amorphous Al2O3 with 7.2 F per nm², ligand transfer F* + AlCl2(CH3) → Cl* + AlFCl(CH3), which hands Cl to a top Al atom (originally bonded to 2 O and 2 F), 1.11 nm² cell / transition-state theory on HSE06-D3(BJ)//r2SCAN+rVV10 (remark: r2SCAN+rVV10 missed its lab check on barriers; a higher saddle may lie on the way; one patch of a glass that a learned potential made; the products lie above the transition state; the surface is metastable, as it has a lower form) / log10(k/s⁻¹) from the adsorbed state at 150 °C 4.2 / log10(k/s⁻¹) from the adsorbed state at 250 °C 5.8 / log10(k/s⁻¹) from the adsorbed state at 350 °C 6.8